Calculated properties

When Co5Ti3 (P4/mmm, tetragonal) is calculated with DFT (r2SCAN), the density of states within about 0.2 eV of the Fermi level is 0.626 states/eV per atom, the spin polarisation near the Fermi level is -3.79 %, the shear modulus (Hill average) is 93.50 GPa, the Young's modulus (Hill average) is 235.9 GPa, the elastic constant C11 is 270.6 GPa and the elastic constant C12 is 120.8 GPa. We ran BEEF-vdW on Al4CuLaGe2 (R-3m, rhombohedral) and found that its density of states within about 0.2 eV of the Fermi level is 0.206 states/eV per atom. We ran DFT (PBEsol) on Ni3PtFe2 (P4/mmm, tetragonal) and found that its density of states within about 0.2 eV of the Fermi level is 1.057 states/eV per atom, its spin polarisation near the Fermi level is -51.29 % and its largest spin moment on one atom is 2.655 μB. We ran DFT (r2SCAN) on ZrAu3 (Pmmn) (+3% biaxial strain in the (010) plane, other dimensions held) and found that its density of states within about 0.2 eV of the Fermi level is 0.529 states/eV per atom, its energy relative to the unstrained cell is 33.43 meV/atom and its mean in-plane stress, positive in tension is 9.030 GPa. When Cu5VNb4 (P4/mmm, tetragonal) is calculated with DFT (r2SCAN), the density of states within about 0.2 eV of the Fermi level is 0.862 states/eV per atom. When rock-salt VN (Fm-3m, cubic) is calculated with PBEsol+SOC, the density of states within about 0.2 eV of the Fermi level is 0.821 states/eV per atom and the mean Fermi velocity is 4.487 10⁵ m/s. We ran DFT (r2SCAN) on ScLuSi (I4/mmm, tetragonal) (biaxially strained by -2% in the (001) plane) and found that its density of states within about 0.2 eV of the Fermi level is 1.022 states/eV per atom, its energy relative to the unstrained cell is 10.45 meV/atom and its mean in-plane stress, positive in tension is -3.610 GPa. When SnGeSi4C4 (Cm, monoclinic) (at p = 12 GPa) is calculated with DFT (PBEsol), the density of states within about 0.2 eV of the Fermi level is 0.091 states/eV per atom.